Calculated properties

| Crystal | Space group | Theory | Result |
|---|---|---|---|
| Zr3Ti2NbNi9 | Cm | hybrid DFT (HSE06) | density of states within about 0.4 eV of the Fermi energy 0.596 states/eV per atom |
| Ba2UNiO6 | Fm-3m | MS0 | maximum spin magnetic moment on a single atom 1.641 μ_B |